Crystal  Space group  System  Theory  Remark  Result
Mn5Ir  P-62m  (10-10) surface, 7.6 Å film  GGA-PBEsol  -  density of states within about 0.2 eV of the Fermi level 1.341 states/eV per atom
Al1 Rh2 Ti1  I4/mmm  (100) surface, 4.1 Å thick film  HSE  -  density of states within about 0.2 eV of the Fermi level 0.575 states/eV per atom
Nb1 Ti1  P4/mmm  (110) surface, 9.7 Å thick film  HSE12  -  density of states within about 0.2 eV of the Fermi level 0.995 states/eV per atom
Cu2 Fe1 Ni1  P4mm  (110) surface, 5.3 Å thick film  GGA-PBEsol  -  density of states within about 0.2 eV of the Fermi level 0.753 states/eV per atom; spin polarisation near the Fermi level -45.39 %; largest spin moment on one atom 2.889 μB
Ca2 Pd6 Sn1  P-3m1  -  GGA-PBEsol  -  density of states within about 0.2 eV of the Fermi level 0.407 states/eV per atom; shear modulus (Hill average) 22.79 GPa; Young's modulus (Hill average) 64.03 GPa; elastic constant C11 165.1 GPa; elastic constant C12 78.82 GPa; elastic constant C13 93.01 GPa
Co2 Pt1 W1  I-4m2  -  PBEsol+SOC  -  density of states within about 0.2 eV of the Fermi level 1.029 states/eV per atom; largest spin moment on one atom 0.999 μB; largest orbital moment on one atom, in size 0.079 μB
Au1 Ga2 Rh1 Sr1  P4/nmm  -  GGA-PBEsol  -  density of states within about 0.2 eV of the Fermi level 0.439 states/eV per atom; shear modulus (Hill average) 30.92 GPa; Young's modulus (Hill average) 83.20 GPa; elastic constant C11 132.1 GPa; elastic constant C12 64.53 GPa; elastic constant C13 76.21 GPa
Ca2Rh6B  Fm-3m  (111) surface, 18.7 Å film  r²SCAN  -  density of states within about 0.2 eV of the Fermi level 0.708 states/eV per atom
Nb1 Ta11  Cmmm  (010) surface, 20.9 Å thick film  r2SCAN+SOC  -  density of states within about 0.2 eV of the Fermi level 1.268 states/eV per atom
Au1 Ga2 Sc3  P4/mmm  -  LDA  doubtful  density of states within about 0.2 eV of the Fermi level 0.838 states/eV per atom
Ga1 Ge4 Ni2 Sc4  C2/m  (110) surface, 3.8 Å thick film  HSE12s  -  density of states within about 0.2 eV of the Fermi level 0.561 states/eV per atom
As3 Pd2 Sr3  Cmcm  (110) surface, 8.1 Å thick film  r2SCAN+rVV10  -  density of states within about 0.2 eV of the Fermi level 0.561 states/eV per atom